- rutile TiO2, iridium-on-titanium substitution (IrTi), M_tot = 2 μ_B at q = +3, M_tot = 3 μ_B at q = +2: DFT (r2SCAN) (remark: the spin is unsure; depends on the cell's size; the host itself traps this carrier about as well; this method missed its lab check) transition level ε(3+/2+) measured from the VBM 0.11 eV, transition level ε(3+/2+) measured down from the CBM 2.11 eV
- SiO2 (amorphous, ordinary density, from bond switching), one HF molecule, at the minimum-energy site of one simulation cell, centre 2.7 Å from the closest atom of the guest-free glass, closest contact H···O = 1.76 Å: PBE0-D3(BJ) on r²SCAN+rVV10 geometries (remark: not checked against measurements; the glass is a bond-switching model) insertion energy (from the gas phase, negative when bound) -0.42 eV
- Rh(Me-amd)(CO)2/H2 process for thermal Rh ALD on Rh(111), doses: 10 Pa for 2 s then 100 Pa for 10 s, with 5 s purges, Me-amd: N,N'-dimethylacetamidinate: a mean-field microkinetic model on optB88-vdW//rev-vdW-DF2 (worse than guessing on published processes) (remark: this model missed its lab check; the model has no sink for the precursor's carbon, so any that stays limits growth; no growth of Rh; that may be false, as this functional puts deposition too far uphill) net per-cycle Rh growth at 100 °C 0.00 atoms/nm², net per-cycle Rh growth at 200 °C 0.0095 atoms/nm²
- O diffusion along the coincidence interface of Ru(0001) with two sheets of graphene, graphene strained by -1% and -1% to fit a 13:16 surface-cell match at 13.9° rotation: RPBE+D4 (remark: the same calculation in r2SCAN missed its lab check; an idealized interface; its electronic state is unsure; its dispersion energy is unsure) ΔE_seg (reference: most stable solute site in bulk Ru, negative = segregation favored) -3.14 eV
- clean Co(0001), W atom (in Cl3OW; bonded to O and 3 Cl, and to 3 Co of the surface) of reacted WOCl4 (split into Cl3OW (on Co) and Cl (on Co)), adsorbate coverage of 1.19 per nm²: r²SCAN+rVV10 (remark: other products may be lower) bond distance R(W–O) 1.75 Å, shortest W–Cl bond length 2.30 Å, maximum bond distance r_max(W–Cl) 2.56 Å, distance from W to the nearest surface Co atom 2.33 Å, longest W–Co bond length to the surface 3.16 Å, z coordinate relative to the highest non-hydrogen atom of the slab without adsorbate 2.1 Å
- C (Fd-3m), Ge on C's site next to O on C's site, charge -1, C1 symmetry, local vibrational mode: the only one, mainly a stretch of C-O: HSE06 at r²SCAN's lattice harm. freq. 1501 1/cm
- uncoated AlN(10-10) substrate, ordered monolayer of the amine C4H11N (R-NH2 → RNH2*, R = butyl), grafting density 3.24 molecules/nm², 1 per simulation cell: r²SCAN+rVV10 on rev-vdW-DF2 geometries (remark: this kind of calculation missed its lab check; such changes were mostly too negative; protons moved, so the layer isn't quite the equation's product) surface-dipole contribution to the work function change on coating (vacuum-level step, no band bending) -0.25 eV
- Cl diffusion along the Σ13 symmetric tilt grain boundary of bcc Mo with boundary plane (510) and tilt axis [001]: DFT (PBEsol) (remark: the same calculation in r2SCAN missed its lab check; may depend on the cell's width) E_m^[1-50] (Cl interstitial/interstitialcy) 2.99 eV
- amorphous In-Ga oxide (In:Ga = 1:1), Ga atom (bonded to 5 O; 2.78 Å from the defect) at interstitial H (charge +1; as a hydroxyl; nearest metals Ga at 2.5 Å, In at 2.7 Å, In at 2.7 Å, Ga at 2.8 Å and In at 3.1 Å): LAK on r²SCAN geometries (remark: such values missed their lab check; a learned potential made the glass) ⁷¹Ga QCC (C_Q) -21.0 MHz
- substitutional Nb impurity at a lattice site 1.8 Å beneath the (100) surface of Cu: rev-vdW-DF2 (remark: this method missed its lab check on pure metals) substitution energy E_sub (Nb on the Cu site, elemental solid reference states) 1.04 eV, E_segr from a like site at 5.4 Å depth to this site (negative if exothermic) -0.06 eV
- Si₂Ge-back-bonded Ge dangling bond near the interface of SiO2 with strain-free Si0.5Ge0.5(001), 0.9 Å into the Si0.5Ge0.5 from interface 1, total charge 0, reaction: Ge-H + H′2 → Ge-H′ + HH′: RPBE (remark: one path at one site in one model; the same calculation in HSE06 missed its lab check) energy of the final state relative to the initial state 0.00 eV
- CaF2 (Fm-3m), vacancy of F next to a vacancy of F, in its lowest form at each charge: DD-r²SCAN (remark: the supercell may bias an open shell's anisotropy; not checked against measurements) lowest (most negative or least positive) strain derivative of the formation energy among defect orientations, (001) biaxial tension, charge state +1, Fermi level at the valence band maximum -21 meV/%, largest (most positive) strain derivative of the formation energy among defect orientations, (001) biaxial tension, charge state +1, Fermi level at the valence band maximum -15 meV/%, minimum ∂E_form/∂ε over orientations, uniaxial tension along [110] with lateral relaxation, charge state +1, Fermi level at E_v -10 meV/%, strain coefficient of the formation energy (tension positive) for uniaxial loading along [110] with free lateral relaxation, most positive over orientations, charge +1, Fermi level at E_V -2 meV/%